Computed values

r2SCAN+rVV10 gives a B atom (in B2H6; bonded to 4 H) of reacted B2H6 (rearranged) on hydroxylated hexagonal La2O3(0001) with a surface OH concentration of 10.0 × 10¹⁴ cm⁻² (coverage 0.83 per nm²) (remark: one of several forms of this termination; the surface is metastable, as it has a lower form; other products may be lower) a shortest bond length B-H of 1.20 Å, a longest bond length B-H of 1.30 Å and a height above the adsorbate-free surface's top heavy atom of 1.4 Å.
r2SCAN+rVV10 gives a B atom (in B2H6; bonded to 3 H, and to O and 2 Mg of the surface) of reacted B2H6 (rearranged) on clean (100)-oriented MgO surface (coverage 0.71 per nm²) (remark: other products may be lower) a shortest bond length B-H of 1.23 Å, a longest bond length B-H of 1.33 Å, a bond length B-O (to the surface) of 1.46 Å, a bond length B-Mg (to the surface) of 2.49 Å and a height above the adsorbate-free surface's top heavy atom of 1.6 Å.